First-principles data

crystal & symmetry & case & method & result \\
\hline
rhombohedral potassium scandium protactinium sulfide K$_{3}$Sc$_{3}$PaS$_{8}$ & R-3m & - & r²SCAN+rVV10 & avg. Bader vol. (K) 21.0 Å3; avg. Bader vol. (Sc) 10.3 Å3; avg. Bader vol. (Pa) 19.6 Å3; avg. Bader vol. (S) 31.9 Å3 \\
orthorhombic C$_{2}$H$_{2}$CdIN$_{3}$S & Pbcn & - & r²SCAN+rVV10 & density of states effective mass of holes 12 mₑ; effective density of states for holes at T = 300 K 1.1e+21 cm^-3; energy spacing of the two uppermost valence bands 0.00 eV \\
trigonal cesium magnesium mercury chloride Cs$_{3}$Mg$_{2}$HgCl$_{9}$ & P-3m1 & - & r²SCAN+rVV10 shifted to the HSE06 gap & refractive index n (λ → ∞) 1.79; high-frequency dielectric constant 3.19; index of refraction at 589 nm 1.82; zero-frequency electronic birefringence Δn(0) 0.000; 589 nm birefringence 0.001; Abbe number 30 \\
Nb6VNi & I4/mmm & - & r2SCAN & DOS at E$_{F}$ 0.89 per eV per atom \\
rhombohedral lanthanum tin chloride La$_{7}$SnCl$_{12}$ & R-3 & - & r²SCAN+rVV10 & calculated E$_{g}$^SOC 0.00 eV \\
trigonal potassium iridium oxide K$_{3}$IrO$_{5}$ & P3$_{1}$21 & - & r2SCAN & E$_{f}$ -1.32 eV atom⁻¹ \\
tetragonal Ta-Co compound TaCo$_{3}$ & I4/mmm & - & r2SCAN & real part ε$_{1}$ of the complex permittivity for 633 nm light 14; dielectric loss factor ε″ at 633 nm wavelength 32 \\
rhombohedral strontium calcium iridium oxide Sr$_{3}$CaIrO$_{6}$ & R-3c & - & r2SCAN & elastic constant C$_{11}$ 174 GPa; elastic constant C$_{12}$ 81.9 GPa; elastic constant C$_{13}$ 68.9 GPa; elastic constant C$_{33}$ 238 GPa; elastic constant C$_{44}$ 65.6 GPa; elastic constant C$_{14}$ 5.7 GPa \\
hexagonal rubidium lanthanum selenide RbLaSe$_{2}$ & P6$_{3}$/mmc & - & r²SCAN+rVV10 & effective mass of holes in the a–b plane 1.8 mₑ; effective hole mass along the crystallographic c axis 1.5 mₑ \\
monoclinic sodium lanthanum yttrium selenide Na$_{3}$LaY$_{2}$Se$_{6}$ & C2/m & - & r²SCAN+rVV10 & E$_{f}$ -2.00 eV atom⁻¹ \\
CuRe2O8·4H2O & P-1 & - & r²SCAN+rVV10 & magnetisation μ$_{0M}$ 0.047 T \\
HfTiZn2 & Fm-3m & - & r2SCAN & real part ε$_{1}$ of the complex permittivity for 633 nm light 2.1; dielectric loss factor ε″ at 633 nm wavelength 23 \\
Sn4SeBr6 & Cm & 119Sn Mössbauer spectrum & r²SCAN+rVV10 & average isomer shift relative to CaSnO$_{3}$ or SnO$_{2}$ 3.86 mm/s \\
orthorhombic Ti-Cu compound TiCu$_{5}$ & Cmmm & - & r2SCAN & CIE L* 77; a* value 0.00; colour coordinate b* -8; chroma in the CIE L*a*b* colour space 8 \\
trigonal thallium bismuth protactinium oxide Tl$_{3}$BiPa$_{2}$O$_{9}$ & P-3m1 & - & r2SCAN & density of states effective mass for electrons 13 mₑ; electron effective density of states (Nc) at 300 K 1.2e+21 cm^-3; E$_{CB2}$ − E$_{CB1}$ 1.18 eV; m$_{h}$* 0.72 mₑ; density of states effective mass of holes 1.9 mₑ; effective density of states for holes at T = 300 K 6.7e+19 cm^-3 \\
monoclinic cesium barium plutonium oxide CsBa$_{2}$PuO$_{6}$ & P2$_{1}$/c & - & r2SCAN & hole effective mass along the b axis 1.3 mₑ; hole band mass in a direction inclined at 12° to [100] 2.1 mₑ; hole effective mass m$_{h}$* at 12° from the (001) normal 3.8 mₑ \\